[PBEsol+DMFT] MnAlSn in Pnma, -1.6% biaxial strain in the (001) plane: largest local d moment surviving at long times in the paramagnet = 0.319 μ_B, maximum instantaneous local moment of a d shell = 1.893 μ_B
[OFR2] C6 Ge2 Hf1 Ti3 in P3m1 (remark: doubtful: it includes the strain energy of another functional's geometry): E_form = -0.07 eV per atom
[r2SCAN meta-GGA] HgBe3STe3 in Amm2: minimum optical phonon frequency ω_min at the Γ point (imaginary modes negative) = 32.72 cm-1
[TM] Al1 La5 in Cmmm (remark: doubtful: it includes the strain energy of another functional's geometry): E_form = -0.09 eV per atom